Calculated properties

Task: estimate the MACE-MPA-0 (machine-learned potential) result for HfSiC2 in P3m1 (+2% uniaxial strain along [0001], other dimensions held) (remark: doubtful: it relaxed to a cell whose proportions differ from the given one's by over 8%).
Answer: energy relative to the unstrained cell 2.471 meV/atom and uniaxial stress, positive in tension 2.837 GPa